DFT results

Y3Co2Pd (P4/mmm)
functional: r²SCAN with spin–orbit coupling
magnetocrystalline anisotropy energy per unit volume: -0.13 MJ/m³
magnetic anisotropy ΔE: -0.051 meV per magnetic atom

Cu8AuSe6 (R-3)
functional: r²SCAN
gold electric field gradient (V_zz): -0.72 ×10²¹ V/m²
η of the EFG at Au: 0.00
abs(C_Q) for Au: 9.53 MHz
max. NQR freq. (Au): 4.76 MHz

WMnAs2 (Pmn21)
functional: r²SCAN with spin–orbit coupling
W orbital moment for magnetization along the a axis: 0.003 μ_B
orbital magnetic moment of tungsten with spins along c: 0.005 μ_B

La7TcCl12 (R-3)
functional: r²SCAN+rVV10
hole effective mass in the ab plane: 11 m_0
hole mass parallel to the c-axis: 0.55 m_0

Ag2HgSiSe4 (I-42m), neutral mercury vacancy defect, under mercury-rich conditions
functional: r²SCAN+rVV10
remark: ends as Ag on Hg's site beside a vacancy of Ag
Δμ_tot: 0.0 μ_B

SiO2 (101) [I-42d]/rhombohedral NaNO3 (0001) stack
functional: r²SCAN+rVV10
work of separation: 0.81 J/m^2
interfacial dipole: -0.11 eV

Fe4Co5 (I4/mmm)
functional: r²SCAN with spin–orbit coupling
orbital magnetic moment of iron with spins along c: 0.055 μ_B
Fe orbital moment for magnetization along the a axis: 0.054 μ_B

Zn3InGaO6 (R3m), magnesium-for-gallium substitution, growth conditions giving the lowest defect formation energy
functional: r²SCAN with HSE06 band edges
E_form (E_F at midgap): 0.60 eV

MgMnSe2 (R3m)
functional: r²SCAN with spin–orbit coupling
magnetic anisotropy ΔE: 0.029 meV per magnetic atom

β-magnesium molybdate, iron-for-magnesium substitution, 4i site at (0.2, 0, 0.36), under the growth conditions most favorable for the defect
functional: r²SCAN with HSE06 band edges
E_form (E_F at midgap): -0.12 eV

ZnGa2O4 (zinc gallate) (Imma), magnesium-for-gallium substitution, 4a (0, 0, 0), allowed μ_i giving the lowest defect ΔH_f
functional: r²SCAN with HSE06 band edges
remark: further charges may be stable
E_form (E_F at midgap): 0.85 eV

LaIrSi (P4/nmm)
functional: r²SCAN
iridium electric field gradient (V_zz): -15.8 ×10²¹ V/m²
η of the EFG at Ir: 0.00